Calculations on barium hexafluorostannate (space group R-3, no. 148) with DFT-r2SCAN yield a cell volume per atom of 14.6 Å³ per atom.
Calculations on intermetallic NiPd7 (space group Fm-3m, no. 225) with DFT-r2SCAN yield a density of 11.48 g/cc.